First-principles data

CaCu₂Si in R3̄m, rhombohedral, (112̄0) face, 6.1 Å thick | HSE | mean density of states in a window of roughly ±0.2 eV centred on E_F: 0.353 states/eV per atom
TiNb₂Mo₃ in Amm2, orthorhombic, (0 1 0) face, 4.6 Å thick | GGA-PBEsol | mean density of states in a window of roughly ±0.2 eV centred on E_F: 1.319 states/eV per atom
Sc₂Pd₄ZnIn in R3̄m, rhombohedral, (101̄0) face, 3.9 Å thick | HSE | mean density of states in a window of roughly ±0.2 eV centred on E_F: 0.443 states/eV per atom
Mo₂Pd₃ in I4/mmm, tetragonal | LDA | mean density of states in a window of roughly ±0.2 eV centred on E_F: 0.902 states/eV per atom